Computed values

BaPd2In2 (P4/nmm)
functional: PBEsol
formation energy: -0.60 eV/atom

HgSn(BO3)2 (R-3)
functional: r2SCAN
formation energy: -1.93 eV/atom

SrZnSi2 (Cmcm)
functional: r²SCAN+rVV10
formation energy: -0.39 eV/atom

Na2BiSb (Fm-3m)
functional: r2SCAN
formation energy: -0.28 eV/atom

Cu2BeZn (P4/mmm)
functional: PBE
formation energy: -0.10 eV/atom

Al2SnO5 (Cmcm)
functional: r2SCAN
formation energy: -2.67 eV/atom

Pd15Al16 (Fm-3m)
functional: r2SCAN
formation energy: -0.87 eV/atom

CsICl (I4/mmm)
functional: r²SCAN+rVV10
formation energy: -1.55 eV/atom

PbAl2O4 (Ama2)
functional: r2SCAN
formation energy: -2.71 eV/atom

Rb2ZnH4 (Pnma)
functional: r2SCAN
formation energy: -0.33 eV/atom

MgAs2O6 (P-31m)
functional: r²SCAN+rVV10
formation energy: -1.84 eV/atom

LiNi2Al5 (I4/mmm)
functional: r2SCAN
formation energy: -0.34 eV/atom

Ca(N3)2 (C2/c)
functional: r2SCAN
formation energy: -0.15 eV/atom
measured: Ca(N3)2 (Fddd): formation enthalpy = 3.5 kcal/mol (298 K)

Rb2K2BeP2 (R-3m)
functional: r²SCAN+rVV10
formation energy: -0.50 eV/atom

CaAl2Ge2 (P-3m1)
functional: r2SCAN
formation energy: -0.48 eV/atom

Ca2Ge2Bi (P4/mbm)
functional: r2SCAN
formation energy: -0.65 eV/atom

Ag2Nb4O11 (Cc)
functional: r2SCAN
formation energy: -2.42 eV/atom

CsHf2O3(OH)3 (R3)
functional: r2SCAN
formation energy: -2.48 eV/atom

CsAuZn2 (R-3m)
functional: LDA
formation energy: -0.19 eV/atom

Cu2PtGe (P4/mmm)
functional: r2SCAN
formation energy: -0.12 eV/atom

K3AgBr4 (Pm-3m)
functional: optB86b-vdW
formation energy: -1.38 eV/atom

BaB2C5 (C2)
functional: PBEsol
formation energy: -0.20 eV/atom

Cs2I5Br (P21/m)
functional: r²SCAN+rVV10
formation energy: -1.01 eV/atom

PbSiF6 (R-3m)
functional: r2SCAN
formation energy: -3.15 eV/atom

Mg2PtAl (P63/mmc)
functional: r2SCAN
formation energy: -0.76 eV/atom

Cs2LaF5 (I-4m2)
functional: r2SCAN
formation energy: -3.57 eV/atom

NaPo (P4/mmm)
functional: r²SCAN+rVV10
formation energy: -0.67 eV/atom

MgFe2P2 (I4/mmm)
functional: r2SCAN
formation energy: -0.45 eV/atom

LiPCl6 (R-3)
functional: r2SCAN
formation energy: -0.94 eV/atom

TaGe (Pnma)
functional: r²SCAN+rVV10
formation energy: -0.10 eV/atom

BaSi3 (C2/m)
functional: r²SCAN+rVV10
formation energy: -0.17 eV/atom

YRhH3 (Cmcm)
functional: r2SCAN
formation energy: -0.70 eV/atom